Calculations on Ca incorporated on the Pt sublattice in 1T-platinum ditelluride (sublattice concentration 1/18) with MS-PBEl yield a D(E) averaged from about 0.4 eV below to about 0.4 eV above EF of 0.355 states/eV per atom.
Calculations on NbPd5Al [P4/mmm] with r²SCAN yield a D(E) averaged from about 0.4 eV below to about 0.4 eV above EF of 0.448 states/eV per atom.
With HSE06, we obtain for Ti2NbCN2 [I4mm] a D(E) averaged from about 0.4 eV below to about 0.4 eV above EF of 0.272 states/eV per atom.
Calculations on As incorporated on the Ge sublattice (site 6 of 8) in SnGe2 [Cm] (sublattice concentration 1/24) with HSE06 yield a D(E) averaged from about 0.4 eV below to about 0.4 eV above EF of 0.133 states/eV per atom.
Calculations on a neutral Ca-on-Sn antisite (site 3 of 3) in Ca2IrSn8 [P4/mmm] (33-atom cell) with HISS yield a D(E) averaged from about 0.4 eV below to about 0.4 eV above EF of 0.331 states/eV per atom.
Calculations on W incorporated on the Ta sublattice (10-fold site) in Ta3S2 [I4/mmm] (sublattice concentration 1/15) with HSE06+D3(BJ) yield a D(E) averaged from about 0.4 eV below to about 0.4 eV above EF of 0.396 states/eV per atom.
Calculations on a neutral Te-on-Mo antisite defect (site 2 of 3) in TaMo3Se7Te [P3m1] (simulation box of 36 atoms) with HSE06 yield a D(E) averaged from about 0.4 eV below to about 0.4 eV above EF of 0.222 states/eV per atom.
With r²SCAN, we obtain for a neutral missing Si atom (5-fold site) in CeOsSi3 [I4mm] (simulation box of 25 atoms) a D(E) averaged from about 0.4 eV below to about 0.4 eV above EF of 1.376 states/eV per atom.
With r²SCAN, we obtain for Sc incorporated on the Cu sublattice in CaCu2O3 [Pmmn] (6.25% Sc doping) a D(E) averaged from about 0.4 eV below to about 0.4 eV above EF of 0.306 states/eV per atom.
Calculations on Ba2AgIn3Sn4 [P-4m2] with BEEF-vdW yield a D(E) averaged from about 0.4 eV below to about 0.4 eV above EF of 0.391 states/eV per atom.
With LDA, we obtain for Ge incorporated on the In sublattice in LaZnIn [P63mc] (sublattice concentration 1/8) a D(E) averaged from about 0.4 eV below to about 0.4 eV above EF of 0.437 states/eV per atom.
With r²SCAN, we obtain for Cl incorporated on the B sublattice in La3Pt9ZnB2 [P-3m1] (sublattice concentration 1/4) a D(E) averaged from about 0.4 eV below to about 0.4 eV above EF of 0.248 states/eV per atom.
With PBEsol, we obtain for a neutral Ba vacancy (site 1 of 3) in Ba5AuAg4 [P4/mmm] (40-atom cell) a D(E) averaged from about 0.4 eV below to about 0.4 eV above EF of 0.761 states/eV per atom.
Calculations on a neutral interstitial H atom in Hf6NiSe2 [P31m] (simulation box of 27 atoms) with HSE06 yield a D(E) averaged from about 0.4 eV below to about 0.4 eV above EF of 0.450 states/eV per atom.
With HSEsol, we obtain for a substitutional Sr atom in hcp titanium (2.08% Sr doping) a D(E) averaged from about 0.4 eV below to about 0.4 eV above EF of 0.681 states/eV per atom.
Calculations on a neutral missing In atom in YNi4In [F-43m] (simulation box of 24 atoms) with r²SCAN+rVV10 yield a D(E) averaged from about 0.4 eV below to about 0.4 eV above EF of 0.780 states/eV per atom.